{"formula": "K2Pu2SnS6", "sg": "C2/m", "xc": "r2SCAN+rVV10", "net magnetization [μ_B/atom]": 0.91}
{"formula": "Ni3MnS4", "sg": "No. 215", "xc": "DFT-r2SCAN", "net magnetization [μ_B/atom]": 0.10}
{"formula": "Ca2AcRuO6", "sg": "No. 7", "xc": "DFT-r2SCAN", "net magnetization [μ_B/atom]": 0.00}
{"formula": "Ti6CrCo5", "sg": "Cmmm", "xc": "DFT-r2SCAN", "net magnetization [μ_B/atom]": 0.25}
{"formula": "SrAg3Rh4O12", "sg": "No. 204", "xc": "DFT-r2SCAN", "net magnetization [μ_B/atom]": 0.04}
{"formula": "Ti3Pt2Zn2", "sg": "No. 65", "xc": "DFT-r2SCAN", "net magnetization [μ_B/atom]": 0.00}
{"formula": "TaFeRuPt", "sg": "No. 47", "xc": "DFT-r2SCAN", "net magnetization [μ_B/atom]": 0.68}
{"formula": "MnF4", "sg": "No. 109", "xc": "r2SCAN+U", "net magnetization [μ_B/atom]": 0.60}
{"formula": "TiNbMn4", "sg": "No. 160", "xc": "DFT-r2SCAN", "net magnetization [μ_B/atom]": 0.67}
{"formula": "Sc2MgAg", "sg": "No. 99", "xc": "DFT-r2SCAN", "net magnetization [μ_B/atom]": 0.00}
{"formula": "HfFeIr", "sg": "No. 74", "xc": "DFT-r2SCAN", "net magnetization [μ_B/atom]": 0.87}
{"formula": "Li3VSiO4(CO3)", "sg": "P21/m", "xc": "r2SCAN+U", "net magnetization [μ_B/atom]": 0.00}
{"formula": "Na3Sr2UO6", "sg": "No. 12", "xc": "r2SCAN+U", "net magnetization [μ_B/atom]": 0.08}
{"formula": "Mn2NiSn3", "sg": "No. 65", "xc": "DFT-r2SCAN", "net magnetization [μ_B/atom]": 0.00}
{"formula": "HfZrCo2Zn", "sg": "No. 44", "xc": "DFT-r2SCAN", "net magnetization [μ_B/atom]": 0.00}
{"formula": "TaW2Fe9", "sg": "No. 166", "xc": "DFT-r2SCAN", "net magnetization [μ_B/atom]": 1.72}
{"formula": "Y5Fe", "sg": "No. 12", "xc": "DFT-r2SCAN", "net magnetization [μ_B/atom]": 0.00}
{"formula": "Fe3Pd6Pt", "sg": "No. 11", "xc": "DFT-r2SCAN", "net magnetization [μ_B/atom]": 1.23}
{"formula": "FeIrBr6", "sg": "No. 163", "xc": "r2SCAN+U+rVV10", "net magnetization [μ_B/atom]": 0.00}
{"formula": "C20H18F4N2NiO6", "sg": "No. 2", "xc": "r2SCAN+rVV10", "net magnetization [μ_B/atom]": 0.04}
{"formula": "KAg4F7", "sg": "No. 8", "xc": "DFT-r2SCAN", "net magnetization [μ_B/atom]": 0.00}
{"formula": "W7Mn", "sg": "No. 166", "xc": "DFT-r2SCAN", "net magnetization [μ_B/atom]": 0.00}
{"formula": "Li21Fe4O16", "sg": "No. 5", "xc": "r2SCAN+U", "net magnetization [μ_B/atom]": 0.46}
{"formula": "EuAmZrTiO6", "sg": "F-43m", "xc": "r2SCAN+U", "net magnetization [μ_B/atom]": 1.40}